DFT results

formula; space group; functional; hole eff. mass (directional harmonic avg.) [m_e]; polycrystalline shear modulus in the Voigt-Reuss-Hill approximation [GPa]; Hill Young's modulus EH [GPa]; elastic stiffness c11 [GPa]; elastic stiffness c12 [GPa]
Cs2CaI4; I4/mmm; PBEsol; 1.641; 5.10; 13.49; 28.69; 3.21